First-principles data

Formula  Symmetry  Case  Functional  Remark  Result
Co1 Ga3 Ni2  P4/mmm  substitutional Fe impurity at the Co site (FeCo), 1-in-4 replacement  PBEsol+DMFT  -  largest screened d-shell local moment in the paramagnetic phase 0.281 μ_B; maximum short-time (τ = 0) d-shell moment 1.715 μ_B
Mn3 Ti2 V6 Zr1  Immm  -  mBEEF  -  V/N 14 Å3/atom
ordered Cd$_{0.5}$Zn$_{0.5}$S  Pmn2$_{1}$  (100)-oriented surface, 7.9 Å thick film  vdW-DF-C09  -  valence band maximum below the vacuum level 6.2 eV
L12 TaCo$_{3}$  -  substitutional Sn impurity at the Co site (SnCo), 1-in-24 replacement  vdW-DF-cx  -  density of states within about 0.4 eV of the Fermi energy 0.979 states/eV per atom
Fe4 Ni5 Rh4  P-1  -  MS-PBEl  -  density of states within about 0.4 eV of the Fermi energy 0.814 states/eV per atom; spin polarisation of the electronic states near the Fermi level -19.60 %; highest spin moment of any atom 3.043 μ_B
ordered Hf$_{0.5}$Ti$_{0.5}$VO$_{4}$  -  (100) slab, about 10 Å thick, orientation given in the ordered crystal's axes, with sulfur in place of the outermost oxygen  DFT-PBEsol  -  average distance from each atom to its closest neighbor 1.956 Å; distance between the outermost atomic planes 10.48 Å; nearest-neighbor distance between a substituted site and the rest of the film 2.363 Å
In3 Rh1 Sc3 Sn2  P31m  neutral antisite Rh on the In sublattice (RhIn), supercell size: 27 atoms  r2SCAN+rVV10  -  density of states within about 0.4 eV of the Fermi energy 0.388 states/eV per atom
Zr$_{2}$CS MAX phase  -  neutral S vacancy (VS), supercell size: 32 atoms  DFT (r2SCAN)  -  mean outward displacement of first-shell atoms from the defect site 0.006 Å; maximum host-atom displacement 0.026 Å
Ag8 Sc1  I4/mmm  (110)-oriented surface, 18.3 Å thick film  BLYP  -  density of states within about 0.2 eV of the Fermi energy 0.526 states/eV per atom
Ca2 Ga2 La1 Zn2  R-3m  neutral Zn vacancy (VZn), 28-atom host supercell, chemical potentials taken from the elemental phases  r2SCAN+SOC  doubtful: it includes the strain energy of another functional's geometry  E$_{f}$ 1.4 eV
Al1 Si2 Ta5  I4/mcm  neutral H interstitial (H$_{i}$), supercell size: 32 atoms  DFT (r2SCAN)  -  density of states within about 0.4 eV of the Fermi energy 0.258 states/eV per atom
Ga1 Ni1 Sc2  P4/mmm  (110)-oriented surface, 6.8 Å thick film  r2SCAN-L  doubtful  density of states within about 0.2 eV of the Fermi energy 0.740 states/eV per atom
BiSF  Pnma  sheet, 1 layer  vdW-DF2  -  computed electronic band gap 2.0 eV
Fe3 V1 Zr2  R-3m  substitutional Hf impurity at the Zr site (Hf$_{Zr}$), 1-in-8 replacement  DFT (r2SCAN)  doubtful  density of states within about 0.4 eV of the Fermi energy 0.767 states/eV per atom; spin polarisation of the electronic states near the Fermi level 19.86 %; net spin magnetisation per cell 15.77 μ_B; highest spin moment of any atom 2.450 μ_B
In1 P1 Y2  R-3m  -  OFR2  doubtful: it includes the strain energy of another functional's geometry  E$_{f}$ -1.1 eV per atom
Ca2 Pd3 Zn1  R-3m  substitutional Sr impurity at the Ca site (SrCa), 1-in-8 replacement  DFT-PBEsol  -  substitution energy 0.3 eV
Co5 V4  I4/mmm  -  SevenNet-0 (machine-learned potential)  -  lowest Γ-point phonon frequency excluding acoustic modes (imaginary reported as negative) 107.9 cm^-1
Cu1 La1 O3  Pbcm  (110)-oriented surface, 7.6 Å thick film  vdW-DF3-opt2  -  computed electronic band gap 0.6 eV
Lu5 Tl3  P6$_{3}$/mcm  neutral Lu vacancy (VLu) (8-fold site), supercell size: 32 atoms  hybrid DFT (HSE06)  -  density of states within about 0.4 eV of the Fermi energy 0.753 states/eV per atom
Mo3 Ta2  P4/mmm  (110)-oriented surface, 6.7 Å thick film  DFT (LDA)  -  density of states within about 0.2 eV of the Fermi energy 1.086 states/eV per atom
Ag2 Sn1 Te3  Fdd2  (010)-oriented surface, 13.5 Å thick film  DFT (r2SCAN)  doubtful: it includes the strain energy of another functional's geometry  surface energy 0.3 J/m^2
Pb4SSeTe2  Cm  (010) surface, 4.4 Å film  hybrid DFT (HSE06)  -  valence band maximum below the vacuum level 5.0 eV
Mo1 S2 Se2 Ta1  -  isolated sheet  DFT (r2SCAN)  doubtful  work function Φ 6.0 eV
IrAu8  I4/mmm  -  DFT-PBEsol  -  E$_{f}$ 0.2 eV per atom